Rh(111) (clean surface), surface Rh atom (bonded to 9 Rh, and to N of the adsorbate; 0.1 Å above the adsorbate-free surface's top heavy atom) beside the adsorbed product of the step NH3 → NH2* + H* (NH3 dissociates at a bond to H), adsorbed at a surface density of 1.01 × 10¹⁴ per cm² by r²SCAN on r²SCAN+rVV10 geometries (remark: the product may have lower forms) -> initial-state Bader charge of Rh (no core hole) 0.13 e, final-state partial charge on Rh from Bader analysis, including the charge of the core hole 0.00 e